DFT results

According to TASK on r2SCAN geometries, SiGe (F-43m) with Tl on 3.12% of the Ge sites (7.3×10²⁰ cm⁻³) (ordered alloy, periodic array of neutral dopants, at the undoped r2SCAN lattice, no spin-orbit coupling) (remark: not checked against measurements) has a free holes per dopant of 1.